DD-r2SCANH with spin-orbit coupling predicts that ScMoB₄ (Pbam) has a computed band gap of 0.31 eV.
r2SCAN meta-GGA gives NiCd (P4/mmm) a computed band gap of 0.00 eV.